DFT results

Calculations on Si_P-doped InAlP2 (P-4m2) at 3.12% site fraction, 6.8×10²⁰ Si/cm³ (ordered alloy, periodic array of neutral dopants, at the undoped r2SCAN lattice, no spin-orbit coupling) with TASK on r²SCAN geometries (remark: not checked against measurements; its carriers are neither clearly free nor bound; the valence band edge is ill-defined) yield a theoretical mean energy of the minority-spin in-gap impurity band above the valence band maximum of 0.36 eV, a theoretical offset from the valence band maximum to the lower edge of the minority-spin in-gap dopant band of 0.23 eV, a theoretical highest energy of the dopant-induced gap band in the minority spin channel with respect to the VBM of 0.53 eV, an electron filling of the in-gap impurity band (minority spin) of 1 %, a Si contribution to the minority-spin impurity band in the band gap of 19 % and a contribution from the neighbours of Si to the impurity band in the band gap (minority spin) of 26 %. Calculations on an O atom (of a hydroxyl; neighbours Ga at 1.88 Å (which has 3 O), Ga at 1.90 Å (4 O); H at 1.013 Å; 1.01 Å from the defect) at an O vacancy holding two H (charge +2; as one H on metal and a hydroxyl; the missing O was bonded to 1 In and 2 Ga; nearest metals Ga at 1.8 Å, Ga at 1.9 Å, In at 2.5 Å, Ga at 3.2 Å and Ga at 3.6 Å) in amorphous indium gallium oxide with an atomic In:Ga ratio of 1:5 with LAK ΔSCF on r²SCAN geometries (remark: a learned potential made the glass; without the cell's charged background, about 0.2 eV higher per unit of positive charge) yield an O 1s XPS binding energy shift vs. the mean over O atoms in the defect-free film of 1.62 eV.